First-principles data

Task: estimate the PET-OMat-S (machine-learned potential) result for LaAl3 in Pm-3m.
Answer: energy difference ΔE with respect to the P63/mmc phase 147.8 meV per atom